Simulation summary

KRuHf$_2$O$_6$ [#12] was studied in r²SCAN, where its magnetization M equals 0.1 Bohr magnetons per atom.